{"compound": "glassy Ga₂O₃", "system": "Ga atom (bonded to 4 O at 1.83 to 1.92 Å), defect-free, quenched sample 7", "method": "HSE06 on r2SCAN geometries", "remark": "such values missed their lab check; a learned potential made the glass", "nuclear quadrupole coupling constant C_Q of ⁷¹Ga [MHz]": 28.5}
{"compound": "amorphous Ga-Zn-O with Ga:Zn = 5:1", "system": "Ga atom (bonded to 4 O; 3.55 Å from the defect) at an O vacancy holding two H (charge +2; as one H on metal and a hydroxyl; the missing O was bonded to 3 Ga; nearest metals Ga at 1.6 Å, Ga at 2.6 Å, Ga at 3.0 Å, Ga at 3.3 Å and Ga at 3.3 Å)", "method": "r²SCAN", "remark": "such values missed their lab check; a learned potential made the glass", "nuclear quadrupole coupling constant C_Q of ⁷¹Ga [MHz]": 14.2, "EFG asymmetry parameter η": 0.78}
{"compound": "amorphous In-Ga oxide (In:Ga = 1:5)", "system": "Ga atom (neighbours O at 1.93, 1.97, 1.98 and 2.00 Å; H at 1.62 Å; nearest metal Ga at 2.99 Å; 1.62 Å from the defect) at an O vacancy with one H 3.2 Å away (charge -1; as H on metal; the missing O was bonded to 3 Ga; the metals nearest to the vacant site are Ga at 1.6 Å, In at 1.8 Å, Ga at 2.1 Å, Ga at 3.1 Å and Ga at 3.4 Å)", "method": "HSE06 on r2SCAN geometries", "remark": "such values missed their lab check; a learned potential made the glass; metals trap two of the electrons, and in HSE06 such forms are almost never as stable as charge +1", "nuclear quadrupole coupling constant C_Q of ⁷¹Ga [MHz]": -9.0, "EFG asymmetry parameter η": 0.42}
{"compound": "a-InGaZnO₄ at a low density of 5.24 g/cm³", "system": "Ga atom (bonded to 5 O; 3.93 Å from the defect) at an O vacancy with one H 2.3 Å away (charge +1; as H on metal; the missing O was bonded to 1 In, 1 Ga and 1 Zn; the metals nearest to the vacant site are In at 2.1 Å, Zn at 2.4 Å, Ga at 3.3 Å, In at 3.5 Å and Zn at 3.7 Å)", "method": "r²SCAN", "remark": "such values missed their lab check; a learned potential made the glass; includes a lasting rearrangement of the glass", "nuclear quadrupole coupling constant C_Q of ⁷¹Ga [MHz]": 17.5, "EFG asymmetry parameter η": 0.60}
{"compound": "amorphous Ga-Zn-O with Ga:Zn = 2:1", "system": "Ga atom (bonded to 4 O at 1.80 to 1.99 Å), defect-free, quenched sample 4", "method": "r²SCAN", "remark": "such values missed their lab check; a learned potential made the glass", "nuclear quadrupole coupling constant C_Q of ⁷¹Ga [MHz]": 27.5, "EFG asymmetry parameter η": 0.48}
{"compound": "amorphous In-Ga-Zn oxide (In:Ga:Zn = 4:1:1)", "system": "Ga atom (bonded to 4 O; 3.21 Å from the defect) at an O vacancy (charge 0; the missing O was bonded to 2 In, 1 Ga and 1 Zn; nearest metals Zn at 1.7 Å, Ga at 2.0 Å, In at 2.4 Å, In at 2.6 Å and Ga at 3.2 Å)", "method": "LAK on r2SCAN geometries", "remark": "such values missed their lab check; a learned potential made the glass", "nuclear quadrupole coupling constant C_Q of ⁷¹Ga [MHz]": 15.5}
{"compound": "amorphous oxide with a metal composition of In:Ga:Zn = 1:4:1", "system": "Ga atom (bonded to 5 O; 3.85 Å from the defect) at an O vacancy holding one H (charge +1; as H on metal; the missing O was bonded to 1 In, 1 Ga and 2 Zn; nearest metals Zn at 1.9 Å, Zn at 1.9 Å, In at 2.2 Å, Ga at 2.5 Å and Ga at 3.6 Å)", "method": "HSE06 on r2SCAN geometries", "remark": "such values missed their lab check; a learned potential made the glass; the sign means little, as η is near 1", "nuclear quadrupole coupling constant C_Q of ⁷¹Ga [MHz]": -8.8}
{"compound": "amorphous In-Ga-Zn oxide (In:Ga:Zn = 3:2:1)", "system": "Ga atom (bonded to 5 O; 3.20 Å from the defect) at interstitial H (charge -1; as H on metal; nearest metals In at 1.9 Å, In at 2.2 Å, In at 2.7 Å, In at 2.8 Å and Ga at 2.9 Å)", "method": "r²SCAN", "remark": "such values missed their lab check; a learned potential made the glass; usually not the lowest form at this charge", "nuclear quadrupole coupling constant C_Q of ⁷¹Ga [MHz]": 15.3, "EFG asymmetry parameter η": 0.27}
{"compound": "amorphous In-Ga-Zn oxide (In:Ga:Zn = 1:3:2)", "system": "Ga atom (bonded to 5 O; to 6 O without the defect; 3.91 Å from the defect) at interstitial H (charge +1; as a hydroxyl; nearest metals Ga at 2.5 Å, Ga at 2.5 Å, Ga at 3.3 Å, Zn at 3.4 Å and Ga at 3.5 Å)", "method": "LAK on r2SCAN geometries", "remark": "such values missed their lab check; a learned potential made the glass", "nuclear quadrupole coupling constant C_Q of ⁷¹Ga [MHz]": 12.8}
{"compound": "amorphous In-Ga oxide (In:Ga = 3:1)", "system": "Ga atom (bonded to 4 O at 1.82 to 1.95 Å), defect-free, quenched sample 7", "method": "r²SCAN", "remark": "such values missed their lab check; a learned potential made the glass", "nuclear quadrupole coupling constant C_Q of ⁷¹Ga [MHz]": 23.6, "EFG asymmetry parameter η": 0.29}
{"compound": "amorphous In-Ga-Zn oxide (In:Ga:Zn = 2:3:1)", "system": "Ga atom (bonded to 4 O; 3.51 Å from the defect) at an O vacancy holding one H (charge -1; as H on metal; the missing O was bonded to 2 In and 2 Ga; nearest metals Ga at 1.8 Å, In at 2.4 Å, Ga at 2.5 Å, In at 3.1 Å and In at 3.3 Å)", "method": "r²SCAN", "remark": "such values missed their lab check; a learned potential made the glass; it may ionize in a larger cell; metals trap two of the electrons, and in HSE06 such forms are almost never as stable as charge +1", "nuclear quadrupole coupling constant C_Q of ⁷¹Ga [MHz]": -22.2, "EFG asymmetry parameter η": 0.62}
{"compound": "amorphous In-Ga oxide (In:Ga = 2:1)", "system": "Ga atom (bonded to 5 O; 3.75 Å from the defect) at interstitial H (charge -1; as H on metal; nearest metals Ga at 1.7 Å, In at 1.9 Å, In at 2.9 Å, In at 3.2 Å and Ga at 3.6 Å)", "method": "HSE06 on r2SCAN geometries", "remark": "such values missed their lab check; a learned potential made the glass; usually not the lowest form at this charge; the sign means little, as η is near 1", "nuclear quadrupole coupling constant C_Q of ⁷¹Ga [MHz]": 14.1}
{"compound": "amorphous oxide with a metal composition of In:Ga:Zn = 3:1:1", "system": "Ga atom (neighbours O at 1.82, 1.83 and 1.84 Å; H at 1.59 Å; nearest metal In at 2.84 Å; 1.59 Å from the defect) at an O vacancy holding one H (charge +1; as H on metal; the missing O was bonded to 2 In, 1 Ga and 1 Zn; nearest metals Ga at 1.8 Å, Zn at 2.3 Å, In at 2.6 Å, In at 2.9 Å and In at 3.1 Å)", "method": "LAK on r2SCAN geometries", "remark": "such values missed their lab check; a learned potential made the glass", "nuclear quadrupole coupling constant C_Q of ⁷¹Ga [MHz]": 16.4, "EFG asymmetry parameter η": 0.35}
{"compound": "amorphous In-Ga-Zn oxide (In:Ga:Zn = 1:3:6)", "system": "Ga atom (bonded to 4 O; 3.24 Å from the defect) at an O vacancy holding one H (charge -1; as H on metal; the missing O was bonded to 1 Ga and 3 Zn; nearest metals Zn at 1.7 Å, Ga at 1.8 Å, Zn at 2.1 Å, Zn at 2.1 Å and Ga at 3.4 Å)", "method": "HSE06 on r2SCAN geometries", "remark": "such values missed their lab check; a learned potential made the glass; it may ionize in a larger cell; metals trap two of the electrons, and in HSE06 such forms are almost never as stable as charge +1", "nuclear quadrupole coupling constant C_Q of ⁷¹Ga [MHz]": 15.9}
{"compound": "amorphous oxide with a metal composition of In:Ga:Zn = 3:1:2", "system": "Ga atom (bonded to 4 O; 3.03 Å from the defect) at an O vacancy holding two H (charge 0; as two H on metals; the missing O was bonded to 4 In; nearest metals In at 2.1 Å, In at 2.2 Å, In at 2.5 Å, In at 2.5 Å and Ga at 3.6 Å)", "method": "LAK on r2SCAN geometries", "remark": "such values missed their lab check; a learned potential made the glass", "nuclear quadrupole coupling constant C_Q of ⁷¹Ga [MHz]": 9.9}
{"compound": "amorphous In-Ga-O with In:Ga = 1:1", "system": "Ga atom (neighbours O at 1.81, 1.84, 1.88 and 1.89 Å; nearest metal Ga at 3.18 Å; 2.4 Å from the defect) at interstitial H (charge +1; as a hydroxyl; nearest metals Ga at 2.4 Å, Ga at 2.7 Å, In at 2.8 Å, In at 2.8 Å and In at 2.8 Å)", "method": "LAK on r2SCAN geometries", "remark": "such values missed their lab check; a learned potential made the glass", "nuclear quadrupole coupling constant C_Q of ⁷¹Ga [MHz]": -15.5, "EFG asymmetry parameter η": 0.32}
{"compound": "amorphous oxide with a metal composition of In:Ga:Zn = 1:1:2", "system": "Ga atom (bonded to 4 O; 3.08 Å from the defect) at interstitial H (charge +1; as a hydroxyl; nearest metals In at 2.7 Å, In at 2.8 Å, Zn at 2.9 Å, Zn at 2.9 Å and Ga at 3.1 Å)", "method": "LAK on r2SCAN geometries", "remark": "such values missed their lab check; a learned potential made the glass", "nuclear quadrupole coupling constant C_Q of ⁷¹Ga [MHz]": -12.6}
{"compound": "amorphous In-Ga-O with In:Ga = 1:2", "system": "Ga atom (bonded to 4 O; 3.83 Å from the defect) at an O vacancy (charge 0; the missing O was bonded to 1 In and 2 Ga; nearest metals In at 1.6 Å, Ga at 1.7 Å, Ga at 2.4 Å, Ga at 3.2 Å and Ga at 3.7 Å)", "method": "HSE06 on r2SCAN geometries", "remark": "such values missed their lab check; a learned potential made the glass", "nuclear quadrupole coupling constant C_Q of ⁷¹Ga [MHz]": -10.3}
{"compound": "amorphous oxide with a metal composition of In:Ga:Zn = 10:1:1", "system": "Ga atom (with a share of the trapped electrons; neighbours O at 1.87, 1.88 and 1.89 Å; nearest metal In at 2.76 Å; 1.61 Å from the defect) at an O vacancy with one H 2.5 Å away (charge -1; as H on metal; the missing O was bonded to 2 In and 1 Ga; the metals nearest to the vacant site are In at 1.4 Å, Ga at 1.6 Å, In at 2.2 Å, In at 3.2 Å and In at 3.5 Å)", "method": "r²SCAN", "remark": "such values missed their lab check; a learned potential made the glass; metals trap two of the electrons, and in HSE06 such forms are almost never as stable as charge +1", "nuclear quadrupole coupling constant C_Q of ⁷¹Ga [MHz]": -13.8, "EFG asymmetry parameter η": 0.54}
{"compound": "amorphous Ga-Zn-O with Ga:Zn = 1:1", "system": "Ga atom (bonded to 5 O; 3.98 Å from the defect) at an O vacancy holding two H (charge +2; as one H on metal and a hydroxyl; the missing O was bonded to 2 Ga and 1 Zn; nearest metals Ga at 1.7 Å, Ga at 1.9 Å, Zn at 2.3 Å, Zn at 2.7 Å and Ga at 3.4 Å)", "method": "r²SCAN", "remark": "such values missed their lab check; a learned potential made the glass", "nuclear quadrupole coupling constant C_Q of ⁷¹Ga [MHz]": -22.1, "EFG asymmetry parameter η": 0.89}
{"compound": "amorphous oxide with a metal composition of In:Ga:Zn = 1:1:4", "system": "Ga atom (bonded to 4 O; 3.76 Å from the defect) at an O vacancy holding one H (charge -1; as H on metal; the missing O was bonded to 1 Ga and 2 Zn; nearest metals Zn at 1.4 Å, Ga at 1.8 Å, Zn at 2.0 Å, Zn at 3.4 Å and In at 3.6 Å)", "method": "LAK on r2SCAN geometries", "remark": "such values missed their lab check; a learned potential made the glass; it may ionize in a larger cell; metals trap two of the electrons, and in HSE06 such forms are almost never as stable as charge +1", "nuclear quadrupole coupling constant C_Q of ⁷¹Ga [MHz]": 12.7}